DFT results

Ru (0001), bare, reaction Ru(acac)3 → C15H20O6Ru* + H* (by C-H scission; Ru(acac)3 = tris(acetylacetonato)ruthenium) at a full inhibitor layer of butanethiol (bound by BuSH → C4H9S* + ½ H2; 5.7 per nm²), less one molecule per cell,, A = 1.57 nm² per cell by r²SCAN+rVV10 => reacting C–H bond distance at the saddle point 1.80 Å, reacting H–Ru bond distance at the saddle point 1.82 Å, reacting C–Ru bond distance at the saddle point 3.43 Å
Cu (111), bare, reaction HfCp(NMe2)3 → C11H22HfN3* + H* (by C-H scission; HfCp(NMe2)3 = (cyclopentadienyl)tris(dimethylamido)hafnium) at a full inhibitor layer of (dimethylamino)dimethyl(octyl)silane (bound by SiMe2(nOct)(NMe2) → SiC12H28N* + ½ H2; 1.3 per nm²), A = 1.48 nm² per cell by r²SCAN+rVV10 (remark: the inhibitors move aside, over an unknown barrier) => reacting C–H bond distance at the saddle point 1.99 Å, reacting H–Cu bond distance at the saddle point 1.75 Å, reacting C–Cu bond distance at the saddle point 3.44 Å
Rh (111), bare, reaction Ru(tmm)(CO)3 → C7H5O3Ru* + H* (by C-H scission; Ru(tmm)(CO)3 = tricarbonyl(trimethylenemethane)ruthenium) at a full inhibitor layer of aniline (bound by aniline → C6H6N* + ½ H2; 3.0 per nm²), A = 0.99 nm² per cell by r²SCAN+rVV10 (remark: r2SCAN+rVV10's magnetism here may be an artefact) => reacting C–H bond distance at the saddle point 1.67 Å, reacting H–Rh bond distance at the saddle point 1.57 Å, reacting C–Rh bond distance at the saddle point 2.07 Å
Mo (110), bare, reaction InCp → C5H4In* + H* (by C-H scission; InCp = (cyclopentadienyl)indium) at a full inhibitor layer of butanethiol (bound by BuSH → C4H9S* + ½ H2; 5.9 per nm²), A = 1.54 nm² per cell by r²SCAN+rVV10 (remark: the inhibitors move aside, over an unknown barrier) => reacting C–H bond distance at the saddle point 1.41 Å, reacting H–Mo bond distance at the saddle point 1.97 Å, reacting C–Mo bond distance at the saddle point 2.18 Å
W (110), bare, reaction Ru(EtCp)2 → C14H17Ru* + H* (by C-H scission; Ru(EtCp)2 = bis(ethylcyclopentadienyl)ruthenium) at a full inhibitor layer of aniline (bound by aniline → C6H6N* + ½ H2; 2.7 per nm²), A = 1.48 nm² per cell by r²SCAN+rVV10 (remark: the inhibitors move aside, over an unknown barrier) => reacting C–H bond distance at the saddle point 1.40 Å, reacting H–W bond distance at the saddle point 1.87 Å, reacting C–W bond distance at the saddle point 2.31 Å
clean TiN(100), reaction AlHMe2 → C2H6Al* + H* (by C-H scission, on the surface's metal atoms; AlHMe2 = hydridodimethylaluminium) at a full inhibitor layer of butanethiol (bound by BuSH → C4H9S* + ½ H2; 5.6 per nm²), A = 1.78 nm² per cell by r²SCAN+rVV10 (remark: an unconfirmed saddle; other bonds change too; the inhibitors move aside, over an unknown barrier; the reference layer relaxed to a lower form) => reacting C–H bond distance at the saddle point 1.55 Å, reacting H–Ti bond distance at the saddle point 1.92 Å, reacting C–Ti bond distance at the saddle point 2.20 Å
bare cubic TaN(100), distorted, reaction Hf(NMe2)4 → C8H23HfN4* + H* (by C-H scission, on the surface's metal atoms; Hf(NMe2)4 = tetrakis(dimethylamido)hafnium) at a full inhibitor layer of ethanol (bound by EtOH → C2H5O* + ½ H2; 7.8 per nm²), less one molecule per cell,, 1.54 nm² cell by r²SCAN+rVV10 (remark: the ideal slab's distortion is peculiar to this cell) => reacting C–H bond distance at the saddle point 1.94 Å, reacting H–Ta bond distance at the saddle point 1.88 Å, reacting C–Ta bond distance at the saddle point 3.53 Å
Pt (111), bare, reaction Hf(NMe2)4 → C8H23HfN4* + H* (by C-H scission; Hf(NMe2)4 = tetrakis(dimethylamido)hafnium) at a full inhibitor layer of acetic acid (bound by AcOH → C2H3O2* + ½ H2; 7.2 per nm²), A = 1.67 nm² per cell by r²SCAN+rVV10 (remark: an inhibitor lifts off the surface, over an unknown barrier; an unconfirmed saddle; includes a rearrangement of the surface; the inhibitors move aside, over an unknown barrier) => reacting C–H bond distance at the saddle point 1.38 Å, reacting H–Pt bond distance at the saddle point 3.28 Å, reacting C–Pt bond distance at the saddle point 3.10 Å